Computed values

Compound	System	Functional	Distance between Si and C at the transition state, the shorter of two bonds the reaction forms [Å]	Distance between Si and C at the transition state, the longer of two bonds the reaction forms [Å]	Lower bound on the magnitude of the imaginary frequency at the transition state [cm^-1]
diamond (111) face with all other surface sites capped by H atoms	reaction SiH2(g) → SiH2* (addition to dangling bonds; the Si atom bridges the two sites) at two neighbouring top atoms (bare C and bare C), 0.88 nm² cell	r2SCAN+rVV10	1.93	3.00	450